Calculated properties

| crystal | space group | case | method | remark | effective phonon energy ħΩ in charge state +2, along the +2/+1 configuration coordinate [meV] | reorganisation energy λ for q = +1, starting at the q = +2 equilibrium geometry [eV] | Huang–Rhys factor for lattice relaxation after the charge-state change +2 → +1, evaluated in charge state +1 | effective phonon energy ħΩ in charge state +1, along the +2/+1 configuration coordinate [meV] | emission FWHM at 0 K for electron capture in charge state +2 [eV] |
|---|---|---|---|---|---|---|---|---|---|
| monoclinic HfO2 | P21/c | Ti on Hf's site next to interstitial Li, net spin 1 μB at charge +2 and 0 μB at charge +1 | HSE06 hybrid DFT | the same atoms are lower as another defect; such values missed their lab check | 29 | 1.25 | 35 | 31 | 0.54 |